Task: estimate the r2SCAN+rVV10 result for C6H10BF4N3O2 (No. 4).
Answer: electron effective mass 19.00 m₀

Q: What does r2SCAN+rVV10 give for Tc2O7 (Pbca)?
A: The electron effective mass is 5.00 m₀.

Task: estimate the r2SCAN+rVV10 result for GeSeCl2 (No. 52).
Answer: electron effective mass 0.84 m₀

Task: estimate the r2SCAN meta-GGA result for Li2Sr2AsP (No. 187).
Answer: electron effective mass 0.47 m₀

Q: What does r2SCAN meta-GGA give for Cs3RbCr2O8 (No. 164)?
A: The electron effective mass is 5.40 m₀.

Task: estimate the r2SCAN+rVV10 result for FrLiMgPo2 (No. 119).
Answer: electron effective mass 0.15 m₀

Task: estimate the r2SCAN+rVV10 result for Cs8CmO6 (No. 2).
Answer: electron effective mass 8.00 m₀

Task: estimate the r2SCAN+U result for MnBO3 (No. 2).
Answer: electron effective mass 2.50 m₀

Q: What does r2SCAN+rVV10 give for C14H9N3O3 (P21)?
A: The electron effective mass is 11.00 m₀.

Task: estimate the r2SCAN meta-GGA result for Rb3RuO3 (No. 63).
Answer: electron effective mass 22.00 m₀

Q: What does r2SCAN+rVV10 give for C3H4N4 (No. 14)?
A: The electron effective mass is 4.80 m₀.

Task: estimate the r2SCAN+U result for Li3Co3MnO8 (No. 12).
Answer: electron effective mass 3.00 m₀

Task: estimate the r2SCAN+U result for Na2Mn(PO4)F (No. 14).
Answer: electron effective mass 0.51 m₀

Task: estimate the r2SCAN+rVV10 result for C20H14O10Zn (No. 2).
Answer: electron effective mass 6.80 m₀

Q: What does r2SCAN meta-GGA give for Ca3Rh2Ge3O12 (No. 230)?
A: The electron effective mass is 6.50 m₀.

Q: What does r2SCAN+rVV10 give for Sc2Te3 (No. 11)?
A: The electron effective mass is 0.70 m₀.

Q: What does r2SCAN meta-GGA give for Li7O2Cl3 (No. 139)?
A: The electron effective mass is 0.58 m₀.

Task: estimate the r2SCAN+rVV10 result for NaICl4 (No. 15).
Answer: electron effective mass 2.70 m₀

Task: estimate the r2SCAN meta-GGA result for NaZnPOS3 (No. 1).
Answer: electron effective mass 0.97 m₀

Task: estimate the r2SCAN+rVV10 result for C13H19N3O5 (P21).
Answer: electron effective mass 11.00 m₀

Q: What does r2SCAN+rVV10 give for LuTeBr (Pmmn)?
A: The electron effective mass is 0.84 m₀.

Q: What does r2SCAN+rVV10 give for RbBi (P21/c)?
A: The electron effective mass is 0.76 m₀.

Task: estimate the r2SCAN+rVV10 result for Ge2SiSe6 (C2/c).
Answer: electron effective mass 0.61 m₀

Q: What does r2SCAN meta-GGA give for CaAlAsO (No. 186)?
A: The electron effective mass is 0.33 m₀.

Q: What does r2SCAN+rVV10 give for BaAg2PbCl6 (R3)?
A: The electron effective mass is 1.00 m₀.

Q: What does r2SCAN+rVV10 give for C11H12N4O8Zn2 (No. 2)?
A: The electron effective mass is 24.00 m₀.

Task: estimate the r2SCAN meta-GGA result for K2Ti4O9 (No. 12).
Answer: electron effective mass 2.80 m₀

Q: What does r2SCAN+U give for Sr3Fe2WO9 (No. 12)?
A: The electron effective mass is 2.10 m₀.

Task: estimate the r2SCAN meta-GGA result for RbK(OH)Cl (P21/m).
Answer: electron effective mass 0.46 m₀

Task: estimate the r2SCAN+rVV10 result for MgMn2O8 (No. 164).
Answer: electron effective mass 3.30 m₀

Task: estimate the r2SCAN meta-GGA result for CsK2IrH6 (Fm-3m).
Answer: electron effective mass 1.10 m₀

Task: estimate the r2SCAN meta-GGA result for Cu2ZrSeS2 (No. 12).
Answer: electron effective mass 0.81 m₀